Calculated properties

With r2SCAN meta-GGA, we obtain for monoclinic Sr₂NbN₃ (C2/c, #15) ((001) biaxial strain, ε = +1%) (remark: doubtful) an average electron effective mass of 1.12 mₑ. With DFT (PBEsol), we obtain for SiGeO4 (P21/c) (on the lattice of TiGeO4) an average electron effective mass of 0.22 mₑ. Calculations on KMgSbBr2Cl4 (C2) with r2SCAN meta-GGA (remark: doubtful) yield an average electron effective mass of 1.31 mₑ. Calculations on orthorhombic WMo₃S₂Te₆ (Imm2, #44) ((010) biaxial strain, ε = +0.5%) with rev-vdW-DF2 yield an average electron effective mass of 0.65 mₑ. With r2SCAN meta-GGA, we obtain for rhombohedral HfTiNi₂Si₂ (R3m, #160) ((0001) biaxial strain, ε = -1%) an average electron effective mass of 0.78 mₑ. Experimentally, unstrained SiC (α, wurtzite, P63mc) has an electron mass of 0.6 m_e. Calculations on trigonal SiC (P3m1, #156) (uniaxially strained by -2% along [11̄00]) with DFT-LDA yield an average electron effective mass of 0.36 mₑ. Calculations on monoclinic Pb₂HgO₂Cl₂ (C2/m, #12) with DFT (PBEsol) (remark: doubtful) yield an average electron effective mass of 0.54 mₑ. With vdW-DF-cx, we obtain for orthorhombic Mg₂TiSiN₄ (Pmc2₁, #26) an average electron effective mass of 3.44 mₑ. Calculations on triclinic Lu₃CuO₆ (P1̄, #2) (uniaxially strained by +3% along [010]) with r2SCAN meta-GGA yield an average electron effective mass of 1.72 mₑ. In experiments on unstrained Si (phase not stated), the electron mass is 0.19 m_e (lowest value of the anisotropic mass). With rMS-RPBEl, we obtain for monoclinic Si (C2/m, #12) ((010) biaxial strain, ε = +1.2%) (remark: doubtful: the k-points may have missed a band edge, or a crossing of bands) an average electron effective mass of 0.32 mₑ. With DFT-LDA, we obtain for tetragonal K₃AlF₆ (I4/mmm, #139) an average electron effective mass of 0.58 mₑ. With r2SCAN meta-GGA, we obtain for Al2Ti2O7 (Fd-3m) an average electron effective mass of 0.45 mₑ. With r2SCAN+rVV10, we obtain for tetragonal ordered Zr₀.₅Ti₀.₅O₂ (P4̄2₁m, #113) (uniaxially strained by +2% along [001]) (remark: doubtful) an average electron effective mass of 5.96 mₑ. With MGGAC, we obtain for LiTiRhSn (F-43m) an average electron effective mass of 0.97 mₑ. With TASK, we obtain for K2NiF4-type Ba₂SnO₄ (uniaxially strained by +2% along [110]) an average electron effective mass of 0.45 mₑ. With r2SCAN meta-GGA, we obtain for weberite Na₂NiCrF₇ ((001)-plane biaxial strain: -1.5%, cell clamped out of plane) an average electron effective mass of 2.48 mₑ. With LAK, we obtain for orthorhombic BiNbO₄ (Cmc2₁, #36) (uniaxially strained by +2% along [010]) (remark: doubtful) an average electron effective mass of 1.09 mₑ. Calculations on gamma-N with rev-vdW-DF2 yield an average electron effective mass of 1.40 mₑ. Calculations on SrHOI (C2/m) with PBEsol+D3(BJ) yield an average electron effective mass of 0.31 mₑ. With r2SCAN meta-GGA, we obtain for Al2Ga2Sb3As (P3m1) an average electron effective mass of 0.12 mₑ. Calculations on zircon-type LuVO4 (I41/amd) (+3% biaxial strain in the (001) plane) with DFT (PBEsol) yield an average electron effective mass of 1.13 mₑ. With HSE06 hybrid DFT, we obtain for trigonal CdZn₂Se₂Te (P3m1, #156) an average electron effective mass of 0.12 mₑ. With SCAN+rVV10, we obtain for 2H delafossite CuAlO₂ an average electron effective mass of 0.71 mₑ. With r2SCAN meta-GGA, we obtain for monoclinic Mg₄MnCd₃S₄Te₄ (Cm, #8) (uniaxially strained by +3% along [010]) an average electron effective mass of 0.22 mₑ. With DFT-LDA, we obtain for monoclinic SiCl₄ (C2/c, #15) an average electron effective mass of 1.89 mₑ. Calculations on hexagonal SrLiAs (P6₃/mmc, #194) with r2SCAN+rVV10 yield an average electron effective mass of 0.43 mₑ. Calculations on rhombohedral Sn₃TeSe₅ (R3, #146) with LAK yield an average electron effective mass of 0.31 mₑ. Calculations on monoclinic C₂H₄O₂SSe (Pc, #7) (uniaxially strained by -3% along [010], zero transverse strain) with r2SCAN+D3(BJ) yield an average electron effective mass of 1.01 mₑ. Calculations on monoclinic KRb₅Ag₂Br₄ (C2/m, #12) (uniaxially strained by -1.5% along [100]) with r2SCAN meta-GGA yield an average electron effective mass of 0.68 mₑ. Calculations on triclinic AlGaP₂Te₄Se₄ (P1, #1) with TASK yield an average electron effective mass of 0.71 mₑ. With rVV10, we obtain for triclinic C₇H₇BrO₄ (P1̄, #2) (remark: doubtful) an average electron effective mass of 8.84 mₑ. With TASK, we obtain for TlGaF6 (R-3) an average electron effective mass of 0.69 mₑ.